{"compound": "BiSiTe3", "space_group": "P-31m", "system": "(0001) surface", "method": "DD-RSH-CAM, as a correction to r2SCAN+rVV10", "DD-RSH-CAM electron affinity [eV]": 4.03, "ionisation energy of the most stable surface (DD-RSH-CAM) [eV]": 4.98}
{"compound": "AgGaMg2Se4(110) surface", "space_group": "I-42m", "method": "DD-RSH-CAM, as a correction to r2SCAN", "DD-RSH-CAM electron affinity [eV]": 3.79, "ionisation energy of the most stable surface (DD-RSH-CAM) [eV]": 6.97}
{"compound": "wurtzite-derived BeN2Si(010) surface", "method": "DD-RSH-CAM, as a correction to r2SCAN+rVV10", "DD-RSH-CAM electron affinity [eV]": 0.61, "ionisation energy of the most stable surface (DD-RSH-CAM) [eV]": 8.11}
{"compound": "O4Rb4Sn(10-1) surface", "space_group": "P-1", "method": "DD-RSH-CAM, as a correction to r2SCAN", "DD-RSH-CAM electron affinity [eV]": -0.71, "ionisation energy of the most stable surface (DD-RSH-CAM) [eV]": 5.33}
{"compound": "AlGa3N4(001) surface", "space_group": "Pm", "method": "DD-RSH-CAM, as a correction to r2SCAN+rVV10", "DD-RSH-CAM electron affinity [eV]": 2.54, "ionisation energy of the most stable surface (DD-RSH-CAM) [eV]": 6.85}